Simulation summary

- CH2CH2CH2C(ads) → CHCH2CH2C(ads) + H(ads) on the Ru(0001) surface: harmonic transition-state theory on r²SCAN+rVV10//rev-vdW-DF2 (remark: the same calculation in rev-vdW-DF2 missed its lab check on barriers) log10 of the forward rate constant in s⁻¹ (200 °C) 10.4, log10 of the forward rate constant in s⁻¹ (300 °C) 10.9, log10 of the forward rate constant in s⁻¹ (400 °C) 11.3, log10 of the backward rate constant in s⁻¹ (300 °C, per site at unit coverages) 7.3